DFT results

r²SCAN+D3(BJ) predicts that the Sn(Hf)^0 defect (site 3 of 3) in SnHf3SSe7 (P3m1) (calculated in a cell of 36 atoms) has a mean outward displacement of first-shell atoms from the defect site of 0.037 Å and a maximum atomic displacement in the host lattice of 0.039 Å.
LDA gives the (1 1 0) facet of NiAuSb (F-43m) (t_film = 4.2 Å) a DOS near E_F (about ±0.2 eV) of 0.941 states/eV per atom.
MS-PBEl predicts that the (0 0 1) facet of PdSc (Cmcm) (t_film = 8.9 Å) (remark: doubtful: it includes the strain energy of another functional's geometry) has a surface energy γ of 1.49 J/m².
PBEsol gives the (100) surface of Co4PtNi8 (C2/m) (7.8 Å film) a surface energy γ of 2.81 J/m².